Computed values

| compound | system | method | remark | water surface coverage [H2O per nm²] |
|---|---|---|---|---|
| (11-20) surface of wurtzite (P63mc) GaN | Δμ$_{H2O}$ = -1.5 eV relative to a free H2O molecule at 0 K, lowest-energy termination found | r2SCAN+rVV10 | not checked against measurements | 10.5 |